Calculated properties

* added Si atom in a-Ni₅₀Ta₅₀, relaxed from the largest voids, mean over sites: RPBE on r2SCAN geometries (remark: not checked against measurements; a learned potential made the glass; other atoms move most in some hops) solution energy at the easiest hop's saddle (against bulk Si) 0.39 eV
* added Sn atom in a-WN, relaxed from the largest voids, mean over sites: PBEsol on r2SCAN geometries (remark: the same calculation in r2SCAN missed its lab check; a learned potential made the glass; other atoms move most in some hops; an estimate, as the glass settled further at some sites; the glass settled further at some sites; single hops understate the barrier to diffusion) solution energy at the easiest hop's saddle (against bulk Sn) 3.30 eV
* added Sb atom in a-Ru₈₀P₂₀, relaxed from the largest voids, mean over sites: DFT (r2SCAN) (remark: not checked against measurements; a learned potential made the glass; other atoms move most in some hops) solution energy at the easiest hop's saddle (against bulk Sb) 2.47 eV
* added Nb atom in a-Ru₈₀P₂₀, relaxed from the largest voids, mean over sites: DFT (r2SCAN) (remark: not checked against measurements; a learned potential made the glass; other atoms move most in some hops) solution energy at the easiest hop's saddle (against bulk Nb) 1.13 eV
* added Sb atom in a-MoN, relaxed from the largest voids, mean over sites: RPBE on r2SCAN geometries (remark: the same calculation in r2SCAN missed its lab check; a learned potential made the glass; some hops end in hardly any well; an estimate, as the glass settled further at some sites; single hops understate the barrier to diffusion) solution energy at the easiest hop's saddle (against bulk Sb) 4.30 eV
* added Re atom in a-Ru₅₀Ti₅₀, relaxed from the largest voids, mean over sites: PBEsol on r2SCAN geometries (remark: not checked against measurements; a learned potential made the glass; other atoms move most in some hops) solution energy at the easiest hop's saddle (against bulk Re) 1.93 eV
* added Hf atom in a-Cu₅₀Zr₅₀, relaxed from the largest voids, mean over sites: DFT (r2SCAN) (remark: not checked against measurements; a learned potential made the glass; other atoms move most in some hops) solution energy at the easiest hop's saddle (against bulk Hf) 1.82 eV
* an extra La atom in amorphous Ru46W28N26, relaxed from the largest voids, mean over sites: DFT (r2SCAN) (remark: this method missed its lab check; a learned potential made the glass; an estimate, as the glass settled further at some sites; a lower path may be missing; single hops understate the barrier to diffusion) solution energy at the easiest hop's saddle (against bulk La) 1.14 eV
* an extra Y atom in amorphous W36Si14N50, relaxed from the largest voids, mean over sites: PBEsol on r2SCAN geometries (remark: the same calculation in r2SCAN missed its lab check; a learned potential made the glass; some hops don't start from their lowest state; an estimate, as the glass settled further at some sites; single hops understate the barrier to diffusion) solution energy at the easiest hop's saddle (against bulk Y) -1.25 eV
* added K atom in a-Ta₂N, relaxed from the largest voids, mean over sites: RPBE on r2SCAN geometries (remark: the same calculation in r2SCAN missed its lab check; a learned potential made the glass; an estimate, as the glass settled further at some sites; single hops understate the barrier to diffusion) solution energy at the easiest hop's saddle (against bulk K) 6.33 eV
* added Sn atom in a-TiB₂, relaxed from the largest voids, mean over sites: PBEsol on r2SCAN geometries (remark: the same calculation in r2SCAN missed its lab check; a learned potential made the glass; an estimate, as the glass settled further at some sites; the glass settled further at some sites; single hops understate the barrier to diffusion) solution energy at the easiest hop's saddle (against bulk Sn) 4.38 eV
* added Nb atom in a-Ti₃₇Al₂₇C₃₆, relaxed from the largest voids, mean over sites: PBEsol on r2SCAN geometries (remark: the same calculation in r2SCAN missed its lab check; a learned potential made the glass; an estimate, as the glass settled further at some sites; other atoms move most in some hops; single hops understate the barrier to diffusion) solution energy at the easiest hop's saddle (against bulk Nb) 1.26 eV
* an extra K atom in amorphous Ru80P20, relaxed from the largest voids, mean over sites: PBEsol on r2SCAN geometries (remark: not checked against measurements; a learned potential made the glass; a lower path may be missing) solution energy at the easiest hop's saddle (against bulk K) 6.12 eV